r2SCAN-D4/SMD//B3LYP-D4 with no outer waters predicts that the aqueous conversion of [MoO2(PO4)(OH)(H2O)]²⁻ (distorted octahedral, singlet, ligand bound by 2 phosphoryl O) to [MoO3(HPO4)]²⁻ (tetrahedral, singlet, ligand bound by 1 phosphoryl O, protonated at phosphoryl O) (balanced by liquid water; ligand, in any protonation state: phosphate) (remark: not checked against measurements) has a standard Gibbs energy change at 25 °C of -8.6 kJ/mol.
LC-ωPBE-D3(BJ)/SMD//B3LYP-D4 with no outer waters predicts that the aqueous conversion of [Ti(C2H5O2)(OH)3] (distorted trigonal bipyramidal, singlet, ligand bound by 1 alcohol O and 1 alcohol OH, protonated at coordinated alcohol O) to [Ti(C2H5O2)(OH)3(H2O)] (octahedral, singlet, ligand bound by 1 alcohol O and 1 alcohol OH, protonated at coordinated alcohol O) (balanced by liquid water; ligand, in any protonation state: ethylene glycol) (remark: not checked against measurements) has a standard Gibbs energy change at 25 °C of 21.1 kJ/mol.
LC-ωPBE-D3(BJ)/SMD//B3LYP-D4 with no outer waters gives the aqueous conversion of [WO2(HPO4)(OH)2(H2O)]²⁻ (distorted octahedral, singlet, ligand bound by 1 phosphoryl O, protonated at phosphoryl O) to [WO3(H2PO4)(OH)]²⁻ (trigonal bipyramidal, singlet, ligand bound by 1 phosphoryl O, protonated at phosphoryl O ×2) (balanced by liquid water; ligand, in any protonation state: phosphate) (remark: not checked against measurements) a standard Gibbs energy change at 25 °C of 0.1 kJ/mol.
LC-ωPBE-D3(BJ)/SMD//B3LYP-D4 with no outer waters predicts that the aqueous conversion of [Co(C2H7NO)(H2O)4]³⁺ (octahedral, singlet, ligand bound by 1 alcohol OH and 1 amine N, protonated at coordinated alcohol O) to [Co(C2H7NO)(H2O)5]³⁺ (octahedral, singlet, ligand bound by 1 amine N, protonated at alcohol O) (balanced by liquid water; ligand, in any protonation state: ethanolamine) (remark: not checked against measurements) has a standard Gibbs energy change at 25 °C of 25.7 kJ/mol.
r2SCAN-D4/SMD//B3LYP-D4 with no outer waters gives the aqueous conversion of [Co(C2H4O7P2)(H2O)4]²⁻ (octahedral, quartet, ligand bound by 2 phosphoryl O, protonated at alcohol O) to [Co(C2H5O7P2)(OH)(H2O)]²⁻ (tetrahedral, quartet, ligand bound by 2 phosphoryl O, protonated at alcohol O and phosphoryl O) (balanced by liquid water; ligand, in any protonation state: 1-hydroxyethane-1,1-diphosphonate) (remark: not checked against measurements) a standard Gibbs energy change at 25 °C of 10.2 kJ/mol.
LC-ωPBE-D3(BJ)/SMD//B3LYP-D4 with no outer waters predicts that the aqueous conversion of [FeF3(OH)(H2O)2]⁻ (distorted octahedral, sextet) to [FeF3(OH)]⁻ (tetrahedral, sextet) (water in the balanced reaction taken as liquid) (remark: not checked against measurements) has a standard Gibbs energy change at 25 °C of -32.6 kJ/mol.
ωB97M-V/SMD//B3LYP-D4 with no outer waters predicts that the aqueous conversion of [Sc(NH3)(H2O)7]³⁺ (square antiprismatic, singlet) to [Sc(NH3)(H2O)6]³⁺ (capped trigonal prismatic, singlet) (water in the balanced reaction taken as liquid) (remark: not checked against measurements) has a standard Gibbs energy change at 25 °C of -6.4 kJ/mol.
ωB97M-V/SMD//B3LYP-D4 with no outer waters predicts that the aqueous conversion of [VO(C6H7O7)(OH)(H2O)]⁺ (distorted octahedral, singlet, ligand bound by 1 alcohol O and 2 carboxyl O, protonated at carboxyl O ×3) to [VO(C6H7O7)(OH)(H2O)2]⁺ (octahedral, singlet, ligand bound by 1 alcohol O and 1 carboxyl O, protonated at carboxyl O ×3) (balanced by liquid water; ligand, in any protonation state: citrate) (remark: not checked against measurements) has a standard Gibbs energy change at 25 °C of 5.6 kJ/mol.
PBE0-D3(BJ)/SMD//B3LYP-D4 with no outer waters gives the aqueous conversion of [Ca(C2H4O7P2)(H2O)4]²⁻ (distorted pentagonal bipyramidal, singlet, ligand bound by 3 phosphoryl O, protonated at alcohol O) to [Ca(C2H4O7P2)(H2O)5]²⁻ (pentagonal bipyramidal, singlet, ligand bound by 2 phosphoryl O, protonated at alcohol O) (balanced by liquid water; ligand, in any protonation state: 1-hydroxyethane-1,1-diphosphonate) (remark: not checked against measurements) a standard Gibbs energy change at 25 °C of -0.2 kJ/mol.
ωB97M-V/SMD//B3LYP-D4 with no outer waters gives the aqueous conversion of [Ru(C2H4NO2)(H2O)4]⁺ (octahedral, singlet, ligand bound by 1 amine N and 1 carboxyl O) to [Ru(C2H4NO2)(H2O)5]⁺ (octahedral, singlet, ligand bound by 1 amine N) (balanced by liquid water; ligand, in any protonation state: glycinate) (remark: not checked against measurements) a standard Gibbs energy change at 25 °C of 35.7 kJ/mol.
PBE0-D3(BJ)/SMD//B3LYP-D4 with no outer waters predicts that the aqueous conversion of [NiF3(H2O)3] (octahedral, doublet) to [NiF3(H2O)3] (octahedral, quartet) (remark: not checked against measurements) has a standard Gibbs energy change at 25 °C of 14.5 kJ/mol.
LC-ωPBE-D3(BJ)/SMD//B3LYP-D4 with no outer waters predicts that the aqueous conversion of [LaCl(OH)(H2O)7]⁺ (capped square antiprismatic, singlet) to [LaCl(OH)(H2O)5]⁺ (pentagonal bipyramidal, singlet) (water in the balanced reaction taken as liquid) (remark: not checked against measurements) has a standard Gibbs energy change at 25 °C of -20.2 kJ/mol.